Simulation summary

formula & symmetry & theory & result \\
\hline
In₂O₅Sb & Cmcm & DFT-r2SCAN & mean atomic volume 15 Å^3/atom \\
NaLi3F4 & I4/mmm & r2SCAN+U & calculated bandgap energy 9.0 eV \\